Simulation summary

## Cu (Fm-3m), solute Co on the (111) surface, unreconstructed, with the A step (close-packed, with a square microfacet), on the vicinal (557) surface with terraces 12.4 Å wide, one Co per 7.6 Å of step, with Co in place of a step-edge Cu atom
LDA on rescaled PBEsol geometries results
Co magnetic moment: 1.4 μ_B

## Si2Zr (Cmcm), Co atom occupying a Si lattice site, lowest-energy inequivalent site
optB86b-vdW on r²SCAN geometries results
Co magnetic moment: 0.13 μ_B